1. zinc-blende GaAs (space group F-43m), B on Ga's site next to Ga on As's site, charge +1, spin 1/2, about Cs symmetry, nucleus: B with 1 Ga at 2.09 Å and 3 As at 2.14 to 2.16 Å, part of the defect, 2.09 Å from the atom with the most spin: r2SCAN on HSE06 geometries (remark: probably depends on the cell's size) ¹¹B nuclear quadrupole coupling eQV_zz/h -1.00 MHz, N↑ − N↓ in the atom's Voronoi cell -0.006 electrons
2. second transition state in the aqueous oxidation of the Si-H bond of Si(GeH3)3-H (a cluster model of SiGe) by H2O2 with NH3, 3 further explicit waters, etchant at 1 mol/L, its parts already together, multistep oxidation; at this point: H-O forms, Si-H breaks, O-O breaks and H transfer: ωB97M-V/SMD//B3LYP-D4 (remark: probably too high, as this functional overestimates saddles with a long O-O bond) Si–H(leaving group) Wiberg bond index 0.59, IAO partial charge of the central Si 0.51 e, net atomic charge of the leaving H from IAO population analysis -0.08 e
3. HF2⁻-induced rupture of the Si–Si bond in the model SiGe cluster SiH2(OH)-Si(SiH3)2GeH3 in water, associative pathway, 3 additional explicit waters, etchant concentration 1 mol/L: ωB97M-V/C-PCM//B3LYP-D4 (remark: this method missed its lab check) G_rel of the 1st intermediate (adduct, T = 25 °C, referenced to separated reactants) 33.5 kJ/mol, relative free energy of the bond-cleaved second intermediate bearing a new group on its center (25 °C, sum of isolated reactants set to zero) 13.3 kJ/mol, Gibbs free energy of TS3 (H transfer) relative to the separated reactants at 25 °C 31.2 kJ/mol
4. bilayer of GaSe-type Ga2SeTe (Se-Ga-Ga-Te from the bottom) sliding from AbbA BaaB to AbbA CbbC stacking, bottom-up stacking notation, uppercase anions: r2SCAN+rVV10 (remark: not checked against measurements) sliding energy barrier out of the AbbA CbbC stacking 14.84 meV per unit cell
5. amorphous SiO2 with an areal fluorine density of 4.1 atoms/nm², etch step (*O)SiF3 + HF(g) + H2O(g) → *OH + H2O(g) + SiF4(g) (HF breaking the last Si-O back bond, with H2O as the proton's relay; once the site has reacted with 2 HF), Si site with initial Si-F bond lengths of 1.56, 1.57 and 1.57 Å and Si-O of 1.60 Å, cleavage of the 1.60 Å bond, 1.45 nm² surface cell: r2SCAN+rVV10 (remark: one patch of a glass that a learned potential made; one site of one small amorphous model; the saddle covers only part of the step; the saddle may be that of another motion; the surface is metastable, as it has a lower form) change in outward dipole moment per cell from the initial surface to the transition state 0.29 e Å
6. NH2/NH-terminated β-Si3N4(0001) (6.0 NH2 nm⁻², 6.0 NH nm⁻²), band of the twist of CH2 bonded to two C (mixed with the bend of NH bonded to two Si; the lower in wavenumber of 2 such; one mode per cell) at the reacting site after the step Ru(chd)(CO)3 → Ru(chd)(CO)2* + CO (chd = 1,3-cyclohexadiene), supercell cross-section 1.5 nm²: rev-vdW-DF2 (remark: such values missed their lab check in r2SCAN+rVV10; the product may have lower forms) ω_harm 1156 cm^-1
7. amorphous ternary oxide containing indium and gallium in a mole ratio of 3 to 1, O atom (of those within 4 Å) whose 1s level changes most at an O vacancy holding two H (charge 0): LAK on r2SCAN geometries (remark: such values missed their lab check; a learned potential made the glass) mean absolute nuclear quadrupole coupling constant C_Q of oxygen-17 across 8 sites 3.30 MHz, unsigned ¹⁷O QCC (C_Q), min. over 8 sites 1.62 MHz, largest absolute ¹⁷O NQCC (C_Q) of 8 oxygen sites 5.46 MHz, 1σ width of the distribution of oxygen-17 quadrupolar coupling (C_Q) magnitudes over 8 sites 1.66 MHz
8. reaction Ru(CH2CHCHCH2)(PhEt)* → Ru(PhEt)* + CH2CHCHCH2* on Ru(0001) precovered with 5.0 O per nm², 1.59 nm² cell, PhEt: ethylbenzene: harmonic transition-state theory on optB88-vdW//rev-vdW-DF2 (remark: the same calculation in rev-vdW-DF2 missed its lab check on clean surfaces' barriers; the barrier may be far too high, as the path may not begin at the reactant's lowest pose; DFT didn't follow the whole path; may be too fast, as any rise to the separated fragments isn't counted) log10 of the reactive sticking probability at 300 °C, assuming no blocking by the layer 0.0
9. an extra Ir atom in porous organosilicate glass (SiCOH) with two methyl groups to three Si, charge +1, Fermi level at mid-gap, mean over cells' lowest sites: r2SCAN+rVV10 on r2SCAN geometries (remark: not checked against measurements; the glass is a bond-switching model) incorporation energy with respect to bulk Ir 4.46 eV, incorporation energy relative to an isolated Ir atom -3.12 eV
10. α-Ga2O3 (R-3c) with Hf/(Hf+Ga) = 3.12% (1.3×10²¹ cm⁻³), neutral dopants on a regular lattice, r2SCAN cell of the dopant-free crystal, SOC off: LAK on r2SCAN geometries (remark: not checked against measurements) average energy above the valence band maximum of the Hf d level in the conduction band 6.42 eV, lowest energy of the hafnium d level in the conduction band, referenced to the top of the valence band 6.29 eV, top of the Hf d states in the conduction band, measured from the valence band maximum 6.50 eV, Hf d-level occupancy (level in the CB) 0.0 %, projection of the conduction-band Hf d level onto the Hf atom 65 %
11. baddeleyite (ZrO2), Si–Ti defect pair (Si_Zr–Ti_Zr), charge +1, spin 1/2, about C1 symmetry, nucleus: Zr with 7 O at 2.04 to 2.28 Å, 2.18 Å from the atom with the most spin: PBEsol on HSE06 geometries (remark: a lower, rearranged state exists; the isotropic part lacks core polarization) ⁹¹Zr anisotropic hyperfine coupling constant b (A∥ = a + 2b) -1.00 MHz
12. amorphous HfO2/amorphous SiO2 heterostructure, added O atom (bonded to 1 O at 1.44 Å, 1 Si at 1.74 Å and 1 Hf at 2.18 Å; 0.3 Å into the amorphous HfO2 from the interface) at interstitial O (charge 0; 0.3 Å into the amorphous HfO2 from the interface) in a stack: HSE06 ΔSCF (remark: atoms' shifts narrowly missed their lab check; one small model of the interface; a lower structure may be missing) core-level shift (CLS) of O 1s from its mean binding energy inside the pristine (defect-free) amorphous HfO2 3.38 eV
13. amorphous ternary oxide containing gallium and zinc in a mole ratio of 2 to 1, O atom (bonded to 2 Ga and 2 Zn; 2.73 Å from the defect) at an O vacancy (charge +2; the missing O was bonded to 3 Ga; nearest metals Ga at 2.7 Å, Ga at 2.7 Å, Ga at 3.3 Å, Zn at 3.3 Å and Ga at 3.3 Å): HSE06 on r2SCAN geometries (remark: such values missed their lab check; a learned potential made the glass) NQCC C_Q for ¹⁷O -4.85 MHz
14. Si–Si scission by aqueous NH4⁺/HF2⁻ in SiH2(OH)-SiH3 (Si cluster model), explicit solvation by 3 extra waters, 1 molar etchant in preassociated form, associative channel: LC-ωPBE-D3(BJ)/SMD//B3LYP-D4 (remark: this method missed its lab check; the change with temperature is unreliable; rough, as its top isn't a saddle) log10 of the pseudo-first-order Eyring rate constant per bond in s⁻¹ at 80 °C and 1 mol/L preassociated etchant -1.9
15. vacancy-compensated 12.5 cation% Al-doped ZrO2 in the polar Pca21 structure (3.12% of O sites vacant, dopants grouped on neighbouring cation sites), fully relaxed (zero stress), Zr28Al4O62 supercell, single ferroelectric domain, Voigt axes 1 ∥ long lattice vector and 3 ∥ P counted from fluorite: r2SCAN+rVV10 (remark: not checked against measurements) elastic constant C44 72 GPa, elastic constant C55 40 GPa, elastic constant C66 94 GPa
16. clean Pt(111), ordered monolayer of the carboxylic acid C11H5F17O2 (R-COOH → RCOO* + ½ H2, R = 1H,1H,2H,2H-perfluorodecyl), areal density 2.5 nm⁻², 1-molecule supercell: BEEF-vdW on rev-vdW-DF2 geometries (remark: not checked against measurements) energy of reaction per attached molecule starting from the unfunctionalised substrate and the gas (negative if downhill) -0.75 eV, work function of the bare surface 5.92 eV